Calculated properties

Q: What does PBEsol on HSE06 geometries give for a Ga vacancy with added 2 H (charge -1; 2.3 Å into the amorphous InGaZnO4 from the interface; nearest its centre are Zn at 1.1 Å, O at 2.0 Å and O at 2.0 Å) in a stack of a-Al2O3 on a-InGaZnO4 (remark: atoms' shifts narrowly missed their lab check; one small model of the interface; includes a wider rearrangement of the stack; an unsure alignment; the passivant doesn't stay bonded at the defect)?
A: The defect-induced initial-state Ga 2p CLS of a single atom at 4.4 Å from the centre of the defect is 0.66 eV, the mean initial-state O 1s core-level shift (CLS) in binding energy due to the defect for 2 atoms at 4.6 Å from its centre is 0.11 eV, the defect-induced initial-state Al 2p CLS of a single atom at 4.6 Å from the centre of the defect is -0.07 eV, the defect-induced initial-state Zn 2p CLS of a single atom at 4.6 Å from the centre of the defect is 0.40 eV, the defect-induced initial-state O 1s CLS of a single atom at 5.0 Å from the centre of the defect is 0.27 eV and the defect-induced initial-state O 1s CLS of a single atom at 5.2 Å from the centre of the defect is 0.35 eV.

Q: What does PBEsol on HSE06 geometries give for an N vacancy (charge +1; 6.1 Å into the Al0.25Ga0.75N from the interface at the Ga face (0001) of GaN; nearest its centre are Ga at 2.0 Å, Ga at 2.0 Å and Ga at 2.0 Å) in a stack of pseudomorphic Al0.25Ga0.75N on GaN(0001) (remark: atoms' shifts narrowly missed their lab check; one small model of the interface; the alloy is an ordered stand-in)?
A: The mean initial-state Ga 2p core-level shift (CLS) in binding energy due to the defect for 3 atoms at 2.0 Å from its centre is 0.89 eV, the defect-induced initial-state Al 2p CLS of a single atom at 2.0 Å from the centre of the defect is 1.07 eV, the mean initial-state N 1s core-level shift (CLS) in binding energy due to the defect for 5 atoms at 3.1 Å from its centre is 0.50 eV, the average initial-state N 1s BE shift due to the defect for the 6 atoms in the lower-valued of 2 groups 3.2 Å from its center is 0.46 eV, the initial-state ΔBE(N 1s) due to the defect (single atom, higher ΔBE of 2 site types 3.2 Å from defect center) is 0.55 eV and the defect-induced initial-state Ga 2p CLS of a single atom at 3.2 Å from the centre of the defect is 0.37 eV.

Task: estimate the PBEsol on HSE06 geometries result for a Ga vacancy (charge +3; 6.1 Å into the GaN from the interface at the Ga face (0001) of GaN; nearest its centre are N at 0.7 Å, N at 1.6 Å and N at 1.7 Å) in a stack of Al2O3 on GaN(0001) (remark: atoms' shifts narrowly missed their lab check; one small model of the interface; the glass has partly ordered; atoms move off their sites).
Answer: defect-induced initial-state Ga 2p binding-energy shift for one atom 3.5 Å from the defect center (lower-valued of 2 site types at that distance) 1.69 eV, initial-state ΔBE(Ga 2p) due to the defect (avg. of 2 atoms, higher ΔBE of 2 site types 3.5 Å from defect center) 1.77 eV and defect-induced initial-state N 1s CLS of a single atom at 3.6 Å from the centre of the defect 1.39 eV

Q: What does PBEsol on HSE06 geometries give for an N dangling bond (backed by three Ga) with O in place of the N (charge 0; 1.0 Å into the GaN from the interface at the N face (000-1) of GaN; nearest its centre are O at 0.0 Å, Ga at 1.9 Å and Ga at 1.9 Å) in a stack of SiO2/GaN (polar faces) (remark: atoms' shifts narrowly missed their lab check; one small model of the interface)?
A: The average initial-state Ga 2p BE shift due to the defect for the 2 atoms in the lower-valued of 2 groups 1.9 Å from its center is 0.06 eV, the initial-state ΔBE(Ga 2p) due to the defect (single atom, higher ΔBE of 2 site types 1.9 Å from defect center) is 0.11 eV, the mean initial-state N 1s core-level shift (CLS) in binding energy due to the defect for 2 atoms at 2.9 Å from its centre is -0.04 eV, the defect-induced initial-state Ga 2p CLS of a single atom at 2.9 Å from the centre of the defect is -0.02 eV, the defect-induced initial-state N 1s CLS of a single atom at 3.0 Å from the centre of the defect is -0.03 eV and the defect-induced initial-state O 1s CLS of a single atom at 3.0 Å from the centre of the defect is -0.16 eV.